Calculated properties

PBEsol ΔSCF on r²SCAN+rVV10 geometries run on (2×2)-O/Ru(0001) (0.25 ML, hcp hollow), P atom (bonded to 3 H, and to Ru of the surface) of intact adsorbed PH3, 0.99 nm⁻² coverage (remark: its lab check passed, but had no case like this; at best metastable, as a reacted form is lower) finished: core-level P 2p3/2 binding energy (from the Fermi level, calibrated to one measured line) = 130.43 eV